clean (111) facet of Cu, reaction [C6H4S]H* + RuO4 → [C6H4S]ORuO2(OH)* at a full inhibitor layer of benzenethiol (bound by PhSH → C6H5S* + ½ H2; 5.4 per nm²), surface cell area 1.48 nm², p = 10 Pa
functional: transition-state theory on rev-vdW-DF2//r²SCAN+rVV10
remark: not checked against measurements; with estimated vibrations
log10 of the reverse rate constant in s⁻¹ (250 °C): -1.6
log10 of the reaction probability per collision (250 °C): -5.4

a-SiO2 with an OH site density of 4.1 sites/nm², reaction C5H13O2Si* + H2 → C5H14O2Si + H* at a full inhibitor layer of trimethoxy(propyl)silane (bound by Si(nPr)(OMe)3 + H* → SiC5H13O2* + CH4O; 2.8 per nm²), surface cell area 1.45 nm², p = 10 Pa
functional: transition-state theory on r²SCAN+rVV10
remark: this method missed its lab check on layers' densities and losses; one patch of a glass that a learned potential made; the slab has a lower form
log10 of the reverse rate constant in s⁻¹ (250 °C): 3.3
log10 of the reaction probability per collision (250 °C): -28.3